Simulation summary

- monoclinic LiCrS2 [No. 12], pressurized to 6 GPa: r²SCAN net magnetization 0.00 μB/atom
- monoclinic C14H24N2NiO15P4 [No. 15], under biaxial strain of +2% in the (001) plane: r²SCAN net magnetization 0.03 μB/atom
- tetragonal HfFePd6 [No. 123], under biaxial strain of -1.6% in the (001) plane: r²SCAN+rVV10 net magnetization 0.56 μB/atom
- CrPt4CoP [P4/mmm]: PBEsol+SOC (remark: doubtful) net magnetization 0.29 μB/atom
- cubic barium plutonate [No. 221]: HISS net magnetization 0.80 μB/atom
- Ni [Fm-3m]: WC net magnetization 0.62 μB/atom [experimental value: saturation moment per atom = 0.6 μB (bulk value)]
- CuPtF6 [P-31c]: HSE06 net magnetization 0.12 μB/atom
- USb [Pm-3m]: MS0 net magnetization 1.46 μB/atom
- tetragonal MnFeHfSn2 [No. 119]: GGA-PBEsol net magnetization 1.04 μB/atom
- cubic Laves phase EuRh2, under biaxial strain of -3.6% in the (001) plane: PBEsol+U net magnetization 2.19 μB/atom
- Zr2Mo2CrC5 [R3m], +2% uniaxial strain along [0001]: BEEF-vdW net magnetization 0.20 μB/atom
- tetragonal CaNiO2 [No. 123]: LDA net magnetization 0.13 μB/atom
- monoclinic Cu3Co4Ag [No. 8]: GGA-PBEsol net magnetization 0.79 μB/atom
- tetragonal MgMnSe2 [No. 115]: WC net magnetization 1.25 μB/atom
- cubic Be5Fe [No. 216], [001] axis strained by +3%, remaining dimensions unchanged: GGA-PBEsol net magnetization 0.24 μB/atom
- monoclinic FePt2Ni [No. 10]: r²SCAN+SOC net magnetization 1.14 μB/atom
- monoclinic Ce2PdGe [No. 11]: BEEF-vdW net magnetization 0.52 μB/atom
- tetragonal MnFe4Ni15 [No. 123]: r²SCAN net magnetization 1.33 μB/atom
- rhombohedral FeCu2Au [No. 166], using the FePd2Au cell parameters: PBEsol+SOC net magnetization 0.73 μB/atom
- La5CoPb3 [P63/mcm]: GGA-PBE net magnetization 0.00 μB/atom
- tetragonal FeAu4PdSb [No. 123]: LDA (remark: not the ground state) net magnetization 0.00 μB/atom
- hexagonal Fe3Sn2Ge [No. 191], up-up-down magnetic order: mTASK (remark: doubtful) net magnetization 0.43 μB/atom
- hexagonal plutonium trifluoride [No. 176]: HSE06 net magnetization 1.25 μB/atom
- CrSn [P213], on the lattice of CrGe: GGA-PBEsol net magnetization 0.34 μB/atom
- VPt2SSe5 [P3m1]: rev-vdW-DF2 net magnetization 0.15 μB/atom
- W3VSe8 [P-6m2]: HSE06+D3(BJ) net magnetization 0.08 μB/atom
- trigonal VMo2TaS8 [No. 156]: LDA net magnetization 0.04 μB/atom
- tetragonal Ce2Pt4ZnSn3 [No. 115]: HSE06 net magnetization 0.22 μB/atom
- cubic NaAc2RuSe6 [No. 225]: PBEsol+SOC (remark: not the ground state) net magnetization 0.16 μB/atom
- MgCdCo2Ni2In2 [P-4m2]: r²SCAN net magnetization 0.36 μB/atom
- LaNiO2 [P4/mmm], +2.4% uniaxial strain along [001], other dimensions held: HISS net magnetization 0.25 μB/atom
- monoclinic Co4PdPt3 [No. 8]: SOGGA net magnetization 1.13 μB/atom